{"formula": "Cu2ZnSiSeSTe2", "sg": "No. 8", "xc": "r2SCAN meta-GGA", "volume [Å^3/atom]": 22.9}
{"formula": "magnesium selenide (MgSe)", "sg": "No. 136", "case": "+2.25% [001]/[110] shear strain", "xc": "r2SCAN meta-GGA", "lowest zone-centre optic mode frequency (negative when imaginary) [cm-1]": 14.90, "mean phonon thermal conductivity κph at a temperature of 300 K [W m⁻¹ K⁻¹]": 10.00, "κL perpendicular to c at 300 K [W m⁻¹ K⁻¹]": 8.894, "κL,c(300 K) [W m⁻¹ K⁻¹]": 12.22, "orientation-averaged phonon thermal conductivity at 300 K for isotopically pure material [W m⁻¹ K⁻¹]": 10.49}
{"formula": "Hf3Sc2Zn", "sg": "No. 123", "xc": "DFT (PBEsol)", "remark": "without LO-TO splitting", "highest Γ-point phonon frequency [cm-1]": 187}
{"formula": "NiAs-type titanium monosulfide", "case": "uniaxial [1-100] strain of -3.6%", "xc": "PBEsol+DMFT", "largest paramagnetic-state d-shell local moment at long times [Bohr magnetons]": 0.154, "maximum equal-time d-shell moment [Bohr magnetons]": 1.613, "effective mass enhancement": 1.243}
{"formula": "RbKH2Cl4", "sg": "I422", "xc": "DFT (PBEsol)", "volume [Å^3/atom]": 24.5}
{"formula": "zirconium monosulfide (ZrS)", "sg": "No. 129", "xc": "r2SCAN meta-GGA", "lattice parameter along the a axis [Å]": 3.593, "c lattice constant [Å]": 5.574, "volumetric mass density [g/cm3]": 5.689, "mean nearest-neighbour (NN) spacing [Å]": 2.622, "mean interatomic distance between sulfur and its 6 nearest neighbouring atoms [Å]": 2.677, "experimental value": "a = 3.55, c = 6.31 Å (tetragonal)"}
{"formula": "Mg6SSe2Te3", "sg": "No. 6", "case": "(100) biaxial strain, ε∥ = +2.4%, ε⊥ = 0", "xc": "r2SCAN meta-GGA", "static dielectric constant": 7.5}
{"formula": "Ir2RhPt", "sg": "No. 25", "xc": "r2SCAN meta-GGA", "volume [Å^3/atom]": 14.3}
{"formula": "NaCrTiS4", "sg": "Cm", "case": "at 5 GPa", "xc": "LAK", "highest spin magnetic moment among all atomic sites [Bohr magnetons]": 2.910}
{"formula": "In3Al2P4Sb", "sg": "No. 44", "case": "uniaxial [100] strain of +0.8%", "xc": "HSE06 hybrid DFT", "remark": "without LO-TO splitting", "highest Γ-point phonon frequency [cm-1]": 413}
{"formula": "TiO2(B)", "sg": "C2/m", "case": "+1.5% uniaxial strain along [001], other dimensions held", "xc": "DFT (PBEsol)", "strain energy per atom [meV/atom]": 2.410, "σ (uniaxial, tension positive) [GPa]": 4.238}
{"formula": "Zr3Se4Te2", "sg": "No. 164", "case": "cell parameters taken from Sn3Se4Te2", "xc": "r²SCAN+rVV10", "remark": "without LO-TO splitting", "highest Γ-point phonon frequency [cm-1]": 243}
{"formula": "InGaAl3N5", "sg": "No. 160", "case": "under biaxial strain of -1.5% in the (0001) plane", "xc": "PET-OMAD-S (machine-learned potential)", "volume [Å^3/atom]": 11.3}
{"formula": "GeSi4C5", "sg": "No. 156", "xc": "RPA@r²SCAN", "formation energy per atom [eV per atom]": -0.21}
{"formula": "BaCaAs2", "sg": "No. 187", "case": "uniaxial [1-100] strain of -1%", "xc": "HSE06 hybrid DFT", "volume [Å^3/atom]": 31.4}
{"formula": "Cu2GaBS4", "sg": "No. 82", "xc": "PET-OMAD-S+D3(BJ) (machine-learned potential)", "remark": "without LO-TO splitting", "highest Γ-point phonon frequency [cm-1]": 634}
{"formula": "ZrMgSi", "sg": "No. 187", "xc": "DFT (PBEsol)", "remark": "without LO-TO splitting", "highest Γ-point phonon frequency [cm-1]": 435}
{"formula": "zinc-blende CdSe", "sg": "F-43m", "case": "+3% uniaxial strain along [110], other dimensions held", "xc": "N12", "lowest zone-centre optic mode frequency (negative when imaginary) [cm-1]": 150.2}
{"formula": "Al3In3P4As2", "sg": "No. 156", "xc": "r²SCAN-L", "orientationally averaged effective hole mass (harmonic average) [m0]": 0.287}
{"formula": "LiNbO3-type zinc metastannate", "xc": "r2SCAN meta-GGA", "remark": "without LO-TO splitting", "highest Γ-point phonon frequency [cm-1]": 701}
{"formula": "SrMg5N2Sb2", "sg": "No. 139", "xc": "rSCAN", "conduction-band effective mass [m0]": 0.12}
{"formula": "Cs2TaOBrCl4", "sg": "No. 107", "xc": "DFT (PBEsol)", "remark": "without LO-TO splitting", "highest Γ-point phonon frequency [cm-1]": 908}
{"formula": "NaLiCuPS4", "sg": "No. 82", "case": "under biaxial strain of -0.8% in the (001) plane", "xc": "HSE06 hybrid DFT", "theoretical minimum direct energy gap [eV]": 3.493}
{"formula": "CaCuTeF", "sg": "No. 129", "case": "under biaxial strain of -1.5% in the (001) plane", "xc": "LAK", "volume [Å^3/atom]": 19.2}
{"formula": "Ga2Se2Te", "sg": "No. 71", "xc": "HISS", "lowest zone-centre optic mode frequency (negative when imaginary) [cm-1]": -140.4}
{"formula": "ScAl2N3", "sg": "No. 156", "case": "under 8 GPa pressure", "xc": "HSE06+BSE", "EB of the lowest-lying direct exciton [eV]": 0.475, "energy of the first bright exciton [eV]": 3.862, "refractive index at λ = 589 nm from the Bethe–Salpeter equation": 2.453}
{"formula": "Al2NP", "sg": "No. 8", "case": "uniaxial [100] strain of -2%", "xc": "TM", "volume [Å^3/atom]": 14.4}
{"formula": "monoclinic copper germanium sulfide", "sg": "No. 9", "case": "under biaxial strain of -0.75% in the (001) plane", "xc": "r2SCAN meta-GGA", "volume [Å^3/atom]": 18.1}
{"formula": "MgPt2Al", "sg": "No. 139", "xc": "DFT (PBEsol)", "Debye temperature derived from elastic moduli [K]": 319.0}
{"formula": "Bi2Te3-type indium(III) telluride", "case": "ε = +4.5% along [11-20], all other strain components zero", "xc": "rVV10", "remark": "without LO-TO splitting", "highest Γ-point phonon frequency [cm-1]": 127}
{"formula": "W3Sn", "sg": "No. 223", "xc": "DFT (PBEsol)", "volume [Å^3/atom]": 16.5}
{"formula": "gold(III) phosphate (AuPO4)", "sg": "No. 82", "xc": "DFT (PBEsol)", "volume [Å^3/atom]": 12.5}